Simulation summary

## orthorhombic Ti3Mn2Al3 (Immm)
r2SCAN meta-GGA results
remark: metallic, and in good metals electrons carry most of the heat
B/G ratio: 1.48
longitudinal sound velocity: 6.40 km s⁻¹
transverse speed of sound: 3.82 km s⁻¹
average sound velocity: 4.22 km s⁻¹
θ_D: 506 K
theoretical minimum κ_L: 1.3 W/(m K)

## Y2CoIrGa (Imm2)
r2SCAN meta-GGA results
enthalpy of formation: -0.64 eV/atom